First-principles data

Si(100)-(2×1) surface with every surface dimer terminated by one H per atom, etch step H2O2(g) → H2O (near the surface, with no covalent bond to it) + O (on a further Si and a further Si), with the surface's Si-Si parted (the first reaction of H2O2 near the Si-Ge back bond of (*Ge)2(*SiH)SiH; Ge in place of two of the site's Si neighbours), 1.18 nm² supercell | transition-state theory on RPBE//r2SCAN+rVV10 (remark: r2SCAN+rVV10 missed its lab check on barriers; another bond may react more easily) | lg(r/s⁻¹) per free surface site at 25 °C, starting from the gas at a pressure of 1 Torr: -14.3 | lg(r/s⁻¹) per free surface site at 250 °C, starting from the gas at a pressure of 1 Torr: -7.3 | lg(r/s⁻¹) per free surface site at 600 °C, starting from the gas at a pressure of 1 Torr: -3.4
H-saturated Si(001)-(2×1) surface, reaction SnCl2(g) + H* → SnHCl2* (insertion in a surface bond) at a surface Ge atom next to Si, cell area 2.36 nm² | transition-state theory on rev-vdW-DF2//r2SCAN+rVV10 (remark: not checked against measurements) | lg(r/s⁻¹) per vacant site for reaction from the gas phase at 400 °C and 1 Torr: -4.7 | lg(r/s⁻¹) per vacant site for reaction from the gas phase at 600 °C and 1 Torr: -3.2 | lg(r/s⁻¹) per vacant site for reaction from the gas phase at 800 °C and 1 Torr: -2.2 | lg(r/s⁻¹) per vacant site for reaction from the gas phase at 1000 °C and 1 Torr: -1.5 | log10 of the rate constant (s⁻¹) for reaction from the adsorbed state at 400 °C: 2.4 | log10 of the rate constant (s⁻¹) for reaction from the adsorbed state at 600 °C: 4.7
α-cristobalite SiO2(101) with 4.9 single silanols per nm², reaction O-W(NtBu)2(NMe2)* + H2O → O-W(NtBu)2(OH)* + HNMe2 (co-reactant's ligand exchange; following O-H* + W(NtBu)2(NMe2)2 → O-W(NtBu)2(NMe2)* + HNMe2; the grafted W is bonded to one O of the surface), 1.63 nm² cell | transition-state theory on ωB97M-V//r2SCAN+rVV10 (remark: r2SCAN+rVV10 missed its lab check on barriers; the products lie above the transition state) | log rate (base 10, s⁻¹ per free site) with the gas at 1 Torr as the initial state, at 100 °C: 1.4 | log rate (base 10, s⁻¹ per free site) with the gas at 1 Torr as the initial state, at 200 °C: 1.3 | log rate (base 10, s⁻¹ per free site) with the gas at 1 Torr as the initial state, at 300 °C: 1.2 | log rate (base 10, s⁻¹ per free site) with the gas at 1 Torr as the initial state, at 400 °C: 1.2 | log10 of the rate constant in s⁻¹ from the adsorbed state at 100 °C: 4.1 | log10 of the rate constant in s⁻¹ from the adsorbed state at 200 °C: 5.7
4H-SiC(0001), with one H on each top Si atom, reaction Si-H* + HfCl4 → Si-HfCl3* + HCl (ligand exchange on a hydrogen-ended surface), 0.98 nm² cell | transition-state theory on r2SCAN+rVV10 (remark: not checked against measurements; on the hexagonally stacked one of this polytype's two terraces) | log rate (base 10, s⁻¹ per free site) with the gas at 1 Torr as the initial state, at 100 °C: -33.1 | log rate (base 10, s⁻¹ per free site) with the gas at 1 Torr as the initial state, at 200 °C: -25.9 | log rate (base 10, s⁻¹ per free site) with the gas at 1 Torr as the initial state, at 300 °C: -21.1 | log rate (base 10, s⁻¹ per free site) with the gas at 1 Torr as the initial state, at 400 °C: -17.7 | log10 of the rate constant in s⁻¹ from the adsorbed state at 100 °C: -25.2 | log10 of the rate constant in s⁻¹ from the adsorbed state at 200 °C: -17.3
clean Si(001)-(2×1) with one top-layer Sb neighbour that is not bonded to the reaction site, at the nearest like site, reaction GeH4(g) → GeH3* + H* (dissociative adsorption) at the two atoms of one dimer (bare Si and bare Si), 2.36 nm² supercell | transition-state theory on HSE06-D3(BJ)//r2SCAN+rVV10 (remark: r2SCAN+rVV10 missed its lab check on barriers) | log rate (base 10, s⁻¹ per free site) with the gas at 1 Torr as the initial state, at 400 °C: 3.8 | log rate (base 10, s⁻¹ per free site) with the gas at 1 Torr as the initial state, at 600 °C: 3.6 | log rate (base 10, s⁻¹ per free site) with the gas at 1 Torr as the initial state, at 800 °C: 3.6 | log rate (base 10, s⁻¹ per free site) with the gas at 1 Torr as the initial state, at 1000 °C: 3.6 | log10 of the rate constant in s⁻¹ from the adsorbed state at 400 °C: 9.8 | log10 of the rate constant in s⁻¹ from the adsorbed state at 600 °C: 10.3
otherwise H-covered Ge(110), reaction SiH3CH3(g) → SiH3* + CH3* (dissociative adsorption) at two bonded surface atoms (bare Ge and bare Ge), 1.36 nm² cell | transition-state theory on r2SCAN+rVV10 (remark: this method missed its lab check on barriers) | log rate (base 10, s⁻¹ per free site) with the gas at 1 Torr as the initial state, at 300 °C: -9.9 | log rate (base 10, s⁻¹ per free site) with the gas at 1 Torr as the initial state, at 400 °C: -8.2 | log rate (base 10, s⁻¹ per free site) with the gas at 1 Torr as the initial state, at 500 °C: -6.9 | log10 of the rate constant in s⁻¹ from the adsorbed state at 300 °C: -2.7 | log10 of the rate constant in s⁻¹ from the adsorbed state at 400 °C: -0.6 | log10 of the rate constant in s⁻¹ from the adsorbed state at 500 °C: 1.0
NH2/NH-terminated β-Si3N4(10-10) (4.5 NH2/nm², 4.5 NH/nm²), etch step (*N)3Si(NH2) + H2O(g) → (*N)3Si(OH) + NH3(g) (H2O replacing NH2), cell area 1.32 nm² | transition-state theory on HSE06-D3(BJ)//r2SCAN+rVV10 (remark: r2SCAN+rVV10 missed its lab check on barriers) | log10 of the rate of passage through the TS in s⁻¹ per free site from the gas-phase reactant at 1 Torr and 25 °C: -11.6 | log10 of the rate of passage through the TS in s⁻¹ per free site from the gas-phase reactant at 1 Torr and 250 °C: -5.9 | log10 of the rate of passage through the TS in s⁻¹ per free site from the gas-phase reactant at 1 Torr and 600 °C: -2.8 | log10 of the rate constant in s⁻¹ for reaction from the adsorbed state at 25 °C: -10.2 | log10 of the rate constant in s⁻¹ for reaction from the adsorbed state at 250 °C: -0.8 | log10 of the rate constant in s⁻¹ for reaction from the adsorbed state at 600 °C: 4.2